3C-SiC, tellurium dopant on a carbon site, q = +1, 1 unpaired spin, defect density 1e20 cm⁻³, without phonon-carrier scattering by HSE06 (partly with r²SCAN force constants) + T-matrix and Boltzmann transport (remark: the same calculation in r2SCAN missed its lab check on dopants that give free carriers; leaves out scattering by the defect's spin or reorientation) -> mean phonon-defect scattering rate from the mass change alone (2 THz) 1.5 ns⁻¹, mean phonon-defect scattering rate from the mass change alone (3 THz) 13 ns⁻¹, mean phonon-defect scattering rate from the mass change alone (4 THz) 110 ns⁻¹, mean phonon-defect scattering rate from the mass change alone (6 THz) 260 ns⁻¹, mean phonon-defect scattering rate from the mass change alone (8 THz) 80 ns⁻¹, mean phonon-defect scattering rate from the mass change alone (12 THz) 73 ns⁻¹